Computed values

Calculations on YSc2N3 [I4/mmm] ((001) plane strained biaxially by +0.8%) with LAK yield a calculated direct band gap of 0.934 eV.
With HSEsol, we obtain for NaYbSe2 [R-3m] (remark: 4f levels left out) a calculated direct band gap of 3.801 eV.
With HSE06@PBE, we obtain for Mg3Cd3Zn2S8 [C2/m] (at 3 GPa) a calculated direct band gap of 1.990 eV.
Calculations on Sc2H3P3O9 [P6_3/m] with r2SCAN0 yield a calculated direct band gap of 7.915 eV.
Calculations on CaMgF4 [P4/mmm] with GLLB-SC yield a calculated direct band gap of 11.72 eV.
Calculations on SnO2 [C2221] with HSE06@PBE yield a calculated direct band gap of 3.701 eV. Experimentally, SnO2 (P42/mnm) has a band gap of 3.5 eV (n-type electrode).
With PBE0, we obtain for ScGe2SbS5 [P3m1] a calculated direct band gap of 1.744 eV.
With HSE06@PBE, we obtain for alpha-NaH2N [Fddd] (+1.5% [001] uniaxial strain) a calculated direct band gap of 3.301 eV.
With PW91, we obtain for Ga2AlPAs2 [P3m1] (+2.4% [0001] uniaxial strain) a calculated direct band gap of 0.630 eV.
With PBE0@PBE, we obtain for Si3GeO8 [Pmmm] a calculated direct band gap of 6.880 eV.
Calculations on a sheet of MoSSe with PBE0@PBE yield a calculated direct band gap of 2.783 eV.
With rev-vdW-DF2, we obtain for GeSe2 [Fdd2] a calculated direct band gap of 1.376 eV. Measurements on GeSe2 (P21/c) find a band gap of 2.5 eV (crystalline).
With r2SCAN, we obtain for Hg3Cd3SeTe5 [P3m1] (remark: doubtful: the gap is so narrow that the bands may be crossed or inverted) a calculated direct band gap of 0.132 eV.
With WC, we obtain for MgBi2TiO6 [R-3] a calculated direct band gap of 2.469 eV.
Calculations on AlTaO4 [P-4m2] with PBE yield a calculated direct band gap of 3.083 eV.
With PBEsol, we obtain for ScGaAlN3 [P3m1] ([1-100]–[11-20] shear strain: +5.4%) a calculated direct band gap of 1.580 eV.